DFT results

BaO6SnZr2 (I-42m) by SCAN → computed band gap 3.0 eV
Sr3Mo2O9 (R-3c), at 3 GPa by DFT (PBE) → computed band gap 2.7 eV